Calculated properties

crystal	space group	case	theory	remark	result
transition state of the gas-phase abstraction WH2Cp2 + Br → WHCp2 + HBr	-	doublet PES	ωB97X-D3(BJ)	-	magnitude of the imaginary frequency 152 cm-1; W-Br distance (additional bond between the two reactants) 3.73 Å; W-Br Mayer bond order (additional bond between the two reactants) 0.13; total Hirshfeld charge on the first reactant's atoms 0.50 e; net spin population on the first reactant's atoms 1.01
tantalum(IV) carbide	Fm-3m, #225	S at a vacancy trap on the C sublattice	RPBE on rescaled r2SCAN geometries	not checked against measurements; the small cell strains the interstitial, raising its energy	log10 of the vacancies per host atom needed to trap half of the S (100 °C) -73.8; log10 of the vacancies per host atom needed to trap half of the S (400 °C) -40.5; log10 of the vacancies per host atom needed to trap half of the S (800 °C) -25.1